First-principles data

According to DFT (PBEsol), trigonal AlBN2 (P3m1) ((0001)-plane biaxial strain: +2%, cell clamped out of plane) has a hole conductivity effective mass (directional harmonic mean) of 0.788 m_0, an E_strain of 11.37 meV per atom and a mean biaxial stress (tension positive) of 10.89 GPa.
According to MACE-MPA-0 (machine-learned potential), rhombohedral GaInMn2Ni4 (R-3m) has a heat of formation of -0.20 eV/atom.
At the SevenNet-l3i5 (machine-learned potential) level, hexagonal GeIrPd (P-62m) shows a heat of formation of -0.32 eV/atom.
At the HSE06 hybrid DFT level, monoclinic NbP2Ta (Cm) (+1.6% (010) biaxial strain) shows a calculated band gap E_g of 0.00 eV.